Computed values

compound & space group & system & theory & E_vac − E_CBM [eV] \\
\hline
gadolinium niobate(010) & C2/c & film thickness 5.5 Å & PBEsol+SOC & 4.5 \\
HfS₂Cl₂ & - & Te-for-Cl substitution in a sheet, 1 out of 12 & DFT (LDA) & 5.6 \\
KBiSe2 & R3m & (11-20) surface, 4.2 Å film & DFT-PBEsol & 2.5 \\
BaLaNO(11-20) & R3m & film thickness 7.5 Å & vdW-DF & 0.4 \\
zirconium disulfide & R-3m & two-dimensional crystal, 1-layer slab & N12 & 5.1 \\
Ba₂GeO₂S₂(010) & P2₁/m & film thickness 12.2 Å & r²SCAN+D3(BJ) & 2.4 \\
B₄PAsSb₂(11-20) & R3m & film thickness 3.5 Å & DFT-PBEsol & 4.2 \\
Ba2PbF6 & Immm & (001) surface, 6.4 Å film & HISS & 0.4 \\
SrPtPoO₆(11-20) & P312 & film thickness 10.8 Å & optB86b-vdW & 5.6 \\
CsKNaP & P-3m1 & (10-10) surface, 9.0 Å film & HSE12s & 1.5 \\
cadmium oxide(101) & I4/m & film thickness 10.4 Å & HISS & 4.1 \\
K2NiF4-type Ca2SiO4 & I4/mmm & (001) surface, 5.8 Å film & DFT (LDA) & 1.3 \\